Computed values

LAK on r²SCAN geometries run on amorphous InGaZnO4 (cooled at 270 K/ps), O atom (neighbours Ga at 1.88 Å (which has 4 O), In at 2.18 Å (6 O), In at 2.26 Å (5 O), In at 2.29 Å (5 O); 2.72 Å from the defect) at an O vacancy (charge 0; the missing O was bonded to 2 In and 2 Zn; nearest metals Zn at 1.5 Å, Zn at 1.9 Å, In at 1.9 Å, In at 2.4 Å and Ga at 3.5 Å) (remark: such values missed their lab check; a learned potential made the glass) finished: NQCC C_Q for ¹⁷O = 2.78 MHz, quadrupolar asymmetry parameter η_Q = 0.59
HSE06 on r²SCAN geometries run on amorphous mixed oxide of indium, gallium and zinc in the atomic proportions 2:1:1, O atom (bonded to 2 In, 1 Ga and 1 Zn; 3.38 Å from the defect) at interstitial H (charge -1; as a hydroxyl; nearest metals In at 2.5 Å, In at 2.7 Å, Zn at 2.8 Å, Zn at 2.8 Å and In at 2.9 Å) (remark: such values missed their lab check; a learned potential made the glass; the structure isn't a minimum in HSE06; metals trap two of the electrons, and in HSE06 such forms are almost never as stable as charge +1; includes a lasting rearrangement of the glass) finished: NQCC C_Q for ¹⁷O = 1.86 MHz
DFT-r2SCAN run on amorphous In-Ga-Zn oxide (In:Ga:Zn = 10:1:1), O atom (bonded to 3 In and 1 Zn at 1.97 to 2.36 Å), defect-free, quenched sample 4 (remark: such values missed their lab check; a learned potential made the glass; the sign means little, as η is near 1) finished: NQCC C_Q for ¹⁷O = -1.35 MHz, quadrupolar asymmetry parameter η_Q = 0.91
HSE06 on r²SCAN geometries run on amorphous mixed oxide of indium, gallium and zinc in the atomic proportions 1:4:1, O atom (bonded to 3 Ga; 2.95 Å from the defect) at interstitial H (charge +1; as a hydroxyl; nearest metals Ga at 2.5 Å, Ga at 2.5 Å, Ga at 2.7 Å, Ga at 2.7 Å and Ga at 2.8 Å) (remark: such values missed their lab check; a learned potential made the glass) finished: NQCC C_Q for ¹⁷O = 4.61 MHz
DFT-r2SCAN run on amorphous gallium zinc oxide with an atomic Ga:Zn ratio of 1:1, O atom (bonded to 2 Ga and 1 Zn; 2.71 Å from the defect) at interstitial H (charge +1; as a hydroxyl; nearest metals Zn at 2.3 Å, Zn at 2.4 Å, Zn at 2.5 Å, Zn at 2.8 Å and Zn at 3.2 Å) (remark: such values missed their lab check; a learned potential made the glass) finished: NQCC C_Q for ¹⁷O = 5.35 MHz, quadrupolar asymmetry parameter η_Q = 0.38
LAK on r²SCAN geometries run on amorphous mixed oxide of indium, gallium and zinc in the atomic proportions 1:3:2, O atom (bonded to 3 Ga; 3.39 Å from the defect) at interstitial H (charge -1; as a hydroxyl; nearest metals Zn at 2.2 Å, Ga at 2.5 Å, Ga at 2.7 Å, In at 2.8 Å and Ga at 3.0 Å) (remark: such values missed their lab check; a learned potential made the glass; it may ionize in a larger cell; metals trap two of the electrons, and in HSE06 such forms are almost never as stable as charge +1; includes a lasting rearrangement of the glass) finished: NQCC C_Q for ¹⁷O = 5.63 MHz
LAK on r²SCAN geometries run on amorphous mixed oxide of indium, gallium and zinc in the atomic proportions 3:1:2, O atom (bonded to 3 In and 1 Ga; 3.97 Å from the defect) at an O vacancy (charge 0; the missing O was bonded to 3 In and 1 Zn; nearest metals Zn at 1.6 Å, In at 1.9 Å, In at 2.5 Å, In at 2.9 Å and In at 3.1 Å) (remark: such values missed their lab check; a learned potential made the glass; it may ionize in a larger cell) finished: NQCC C_Q for ¹⁷O = 2.36 MHz